Computed values

Within DFT (r2SCAN), Cu2CdGeS3Te (Cm, monoclinic) is found to have a mean atomic volume of 21.8 Å3/atom.
Hf2AgCu (P4mm, tetragonal) was studied in RPA@r2SCAN, where its ΔEf equals -0.10 eV atom⁻¹.